Simulation summary

Within r2SCAN+rVV10, a free-standing (011) slab of polar orthorhombic (Pca21) Hf0.5Zr0.5O2 with 8 cation layers (c is the polar axis, cation planes alternate between Hf and Zr, in-plane strain -1.5% (biaxial), nothing adsorbed) (remark: not checked against measurements) is found to have a tension-positive in-plane stress of the strain-matched bulk in the direction of the 5.17 Å cell edge of -6.62 GPa, an in-plane stress perpendicular to the 5.17 Å cell edge in the bulk crystal at the same strain (tensile positive) of -5.50 GPa and an unsigned in-plane shear stress of the strain-matched bulk in the direction of the 5.17 Å cell edge of 0.04 GPa.